Calculated properties

- monoclinic zirconium dioxide (P21/c), Ge–Ge defect pair (Ge_Zr–Ge_Zr), charge +1, spin 1/2, about Ci symmetry, nucleus: Zr with 7 O at 2.05 to 2.30 Å, 4.52 Å from the atom with the most spin, mean of 2 alike: r2SCAN on HSE06 geometries (remark: the isotropic part lacks core polarization; in a test radical the isotropic part was over 25% off the all-electron value) axial ⁹¹Zr hyperfine coupling b (A∥ = a + 2b) -0.19 MHz